{"formula": "orthorhombic O6PbSrTi2", "sg": "Pmm2, orthorhombic", "case": "+2.4% biaxial (100) strain at constant perpendicular cell length", "xc": "r2SCAN", "theoretical band gap [eV]": 2.4, "lab value": "Pb0.5Sr0.5TiO3 (alloy): optical gap = 3.55 eV (film)"}
{"formula": "GeC", "sg": "R-3m", "case": "at 1.5 GPa", "xc": "LDA", "mean electron mass [m_e]": 0.28}